Computed values

A neutral vacancy on the Mo sublattice in tetragonal MoNbV2 (P4/mmm) (32-atom cell) was studied in r2SCAN, where its near-Fermi-level density of states (DOS, window half-width ≈ 0.4 eV) equals 1.235 states/eV per atom. rhombohedral AuCoLa6Rh2 (R3) was studied in TM, where its near-Fermi-level density of states (DOS, window half-width ≈ 0.4 eV) equals 0.858 states/eV per atom. Within HISS, Cr at the Mn position in hexagonal MnPt3 (P63/mmc) (16.7% Cr) is found to have a near-Fermi-level density of states (DOS, window half-width ≈ 0.4 eV) of 0.407 states/eV per atom, a spin polarization around the Fermi energy of -11.69 %, a net spin magnetic moment per cell of 33.56 μB and a maximum atom-resolved spin moment of 4.437 μB. Within PBEsol, a neutral Hf-on-Sc antisite in ScHfPt6 (P4/mmm) (32-atom cell) is found to have a near-Fermi-level density of states (DOS, window half-width ≈ 0.4 eV) of 0.393 states/eV per atom. Within r2SCAN+D3(BJ), a neutral vacancy on the Pd sublattice in orthorhombic Au3Pd (Pmm2) (32-atom cell) is found to have a near-Fermi-level density of states (DOS, window half-width ≈ 0.4 eV) of 0.325 states/eV per atom. Within LDA, In at the Sn position in monoclinic CCaLa2Sn (P2/m) (1 in 6) is found to have a near-Fermi-level density of states (DOS, window half-width ≈ 0.4 eV) of 0.536 states/eV per atom. Within PBEsol, a neutral vacancy on the Sb sublattice (next to 2 Fe and 8 Zr) in monoclinic FeSb5Zr10 (C2) (32-atom cell) is found to have a near-Fermi-level density of states (DOS, window half-width ≈ 0.4 eV) of 0.940 states/eV per atom and a maximum atom-resolved spin moment of 0.000 μB. Within PBEsol, Te at the B position in hexagonal vanadium diboride (3.12% Te) is found to have a near-Fermi-level density of states (DOS, window half-width ≈ 0.4 eV) of 0.475 states/eV per atom.